{"compound": "bare Mo(110)", "system": "bis(diethylamino)silane adsorbed on a full inhibitor layer of aniline (bound by aniline → C6H6N* + ½ H2; 2.6 per nm²), less one molecule per cell,, 1.54 nm² cell", "method": "optB88-vdW//r2SCAN+rVV10", "remark": "not checked against measurements", "molecular adsorption energy (negative if bound) [eV]": -2.61}
{"compound": "CH3CH(CH2)CH3* dissociation to CH3C(CH2)CH3* + H* on the RhAl(110) surface exposing both Al and Rh", "method": "harmonic transition-state theory on optB88-vdW//rev-vdW-DF2", "remark": "the same calculation in rev-vdW-DF2 missed its lab check on barriers", "log10 of the forward rate constant in s⁻¹ at 200 °C": 7.9, "log10 of the forward rate constant in s⁻¹ at 300 °C": 8.7, "log10 of the forward rate constant in s⁻¹ at 400 °C": 9.3, "lg(k_rev/s⁻¹) at 300 °C, site-normalised, unit coverages": 5.3}
{"compound": "otherwise clean Si(001)-(2×1) with one As substituent in the nearest equivalent top site unbonded to the site", "system": "reaction Cl* + H* → HCl(g) (recombinative desorption) at the two atoms of one dimer (Si-Cl and Si-H), A = 2.36 nm² per surface cell", "method": "rev-vdW-DF2//r2SCAN+rVV10", "remark": "not checked against measurements", "ΔE to the non-interacting products (reaction energy) [eV]": 2.69, "surface reaction energy excluding product desorption [eV]": 2.47, "desorption energy of the gas-phase product [eV]": 0.22}
{"compound": "the reaction SiCl2CH3* → SiClCH3* + Cl* on Si-terminated tetragonal MoSi2(112)", "method": "optB88-vdW//rev-vdW-DF2", "remark": "not checked against measurements", "ΔE_rxn (species adsorbed separately) [eV]": -0.22}
{"compound": "an isolated pair of neutral I and Ta atoms", "system": "lowest electronic state found, the interaction energy over the bare nuclei's repulsion", "method": "scalar-relativistic r2SCAN", "remark": "not checked against measurements", "screening function at an interatomic distance of 0.9 Å": 0.00761, "screening function at an interatomic distance of 1 Å": 0.00543}
{"compound": "Al(111) with adsorbed O2 and no other surface species or termination layer", "system": "coverage 0.91 per nm², reacted: split into 2 × O (on Al), 1 O-O bond opened", "method": "r2SCAN+rVV10", "remark": "some Bader basins are ill defined", "net atomic (Bader) charge on the original adsorbate atoms [e]": -3.64}
{"compound": "the gas-phase dissociative electron attachment e⁻ + SiOBr2 → SiBr2⁻ + O", "method": "PBE0-D3(BJ)//ωB97X-D3(BJ)", "remark": "not checked against measurements", "thermodynamic threshold (T = 0 K) [eV]": 3.77}
{"compound": "TiO2 (anatase, 12 f.u.) with 2 of the Ti sites occupied by Gd and 1 of the O sites vacant", "system": "most stable of the configurations tested, unstressed P1 structure, axes as in ideal anatase with a ≤ b, single-domain constant-strain values at 0 K", "method": "GGA-PBEsol", "remark": "the same calculation in r2SCAN+rVV10 missed its lab check; the anatase cell is partly reconstructed; the cell is polar, so this may be a frozen ferroelectric's response", "min. principal dielectric constant (static)": 25.0, "median eigenvalue of the static permittivity tensor ε_s": 27.4, "ε_static (largest eigenvalue)": 38.8}
{"compound": "InGaZnO4", "space_group": "P2/m, #10", "system": "zinc vacancy neighboring hydrogen at an interstitial site, ordered cations, spin moment of 1 μB in the 0 charge state and 0 μB in the -1 charge state", "method": "r²SCAN", "remark": "one charge is never the lowest (negative U); this method missed its lab check", "acceptor ionization energy (−/0) [eV]": 0.15, "transition level ε(−/0) measured down from the CBM [eV]": 1.64}
{"compound": "bare Ru(0001)", "system": "reaction MoO2Cl2 → MoO2Cl* + Cl* at a full inhibitor layer of butanal (bound by butanal → C4H7O* + ½ H2; 3.8 per nm²), less one molecule per cell,, 1.57 nm² cell, gas at 10 Pa", "method": "transition-state theory on rev-vdW-DF2//r2SCAN+rVV10", "remark": "not checked against measurements; the inhibitors move aside, over an unknown barrier; with estimated vibrations", "log10 of the forward turnover frequency in s⁻¹ at 400 °C, neglecting the reverse reaction": 4.2}
{"compound": "zircon-type HfSiO4", "system": "oxygen-site fluorine neighboring a silicon vacancy, charge -3, Cs symmetry, atom: the defect's F, with 2 Hf and 1 O as neighbours", "method": "r²SCAN", "single-atom spring constant k_max along the stiffest direction with all other atoms clamped [eV/Å²]": 17.1, "middle eigenvalue of the on-site force-constant matrix with all other atoms held fixed [eV/Å²]": 8.43, "self-force constant along the softest principal axis with the rest of the lattice frozen [eV/Å²]": 2.46}
{"compound": "amorphous In-Ga-Zn oxide (In:Ga:Zn = 2:2:1)", "system": "O atom (bonded to 1 In, 1 Ga and 1 Zn; 2.29 Å from the defect) at interstitial H (charge +1; as a hydroxyl; nearest metals In at 2.6 Å, In at 2.8 Å, In at 2.9 Å, In at 3.0 Å and Ga at 3.1 Å)", "method": "r²SCAN", "remark": "such values missed their lab check; a learned potential made the glass", "¹⁷O QCC (C_Q) [MHz]": 5.36, "η_Q": 0.06}